AcIrCoO6 in P312 was studied in PBEsol, where its lattice constant a equals 5.086 Å and its lattice constant c equals 5.241 Å.

Within HISS+SOC, a NaRaIrH6(110) slab in F-43m (film 5.6 angstroms in thickness) is found to have a calculated band gap of 4.29 eV.

Within r2SCAN+SOC, Sb substituting for Te (next to 4 Cd) in MgCd5Te6 in P2 (1 in 12) is found to have a calculated widest gap near the Fermi level of 1.018 eV and a calculated gap between filled and empty levels of 0.000 eV.

Within vdW-DF3-opt2, CaMgSn2O6 in R3 is found to have a volume of 12.4 Å³/atom.

A neutral vacant carbon site (VC) in CaC6 in P6_3/mmc (periodic cell with 42 atoms) was studied in r2SCAN, where its mean outward shift of the defect site's first shell of neighbours equals 0.076 Å and its largest shift of a host atom equals 0.914 Å.

Within HSE06, a (100) film of Y2Au2Pb (film thickness ~8 Å) is found to have a calculated band gap of 0.00 eV.

A substitutional titanium impurity at the hafnium site (TiHf) in ordered HfTa1.5Nb1.5C4 in C2/m (on 1 of 4 sublattice sites) was studied in r2SCAN, where its substitution energy equals 0.09 eV.

SrRuCoAs2 in I-4m2 was studied in BEEF-vdW, where its density of states within about 0.4 eV of the Fermi level equals 0.500 states/eV per atom.